We ran r2SCAN on CaSc2O4 (space group Pnma) (ε_[010] = +3%, uniaxial) and found that its calculated VBM–CBM gap is 4.01 eV. We ran SevenNet-l3i5 (machine-learned potential) on CrInTe4 (space group P2/m) (ε_[010] = -3%, uniaxial) and found that its volume per atom is 29.3 Å³/atom. We ran G0W0+BSE on wolframite-type ScTaO4 (space group P2/c) (+1.2% uniaxial strain along [010]) and found that its EB of the lowest-lying direct exciton is 0.676 eV, its lowest dipole-allowed exciton energy is 5.901 eV and its refractive index at λ = 589 nm from the Bethe–Salpeter equation is 2.201. When Nb3Co8Pt (space group P3m1) (at 6 GPa) is calculated with r2SCAN, the magnetic moment is 1.07 Bohr magnetons per atom.